Simulation summary

Within GGA-PBEsol, LuFeSi (space group P-62m) is found to have a net magnetic moment of 0.53 μB per atom.

Within GGA-PBEsol, ordered In0.8Al0.2As0.1P0.1Sb0.8 (space group C222) is found to have a formation energy of -0.09 eV per atom.

Ti5In3 (space group Cmmm) (using the Ti5Mg3 cell parameters) was studied in PET-MAD-S 1.6 (machine-learned potential), where its shear modulus (Hill average) equals 39.38 GPa, its Young's modulus (Hill average) equals 103.7 GPa, its Poisson's ratio (Hill average) equals 0.317, its longitudinal speed of sound in a polycrystal equals 4.738 km/s, its transverse speed of sound in a polycrystal equals 2.454 km/s and its elastic Debye temperature equals 309.1 K.

Within GGA-PBEsol, CaH2F4 (space group Fddd) is found to have a mean electron effective mass of 0.57 electron masses.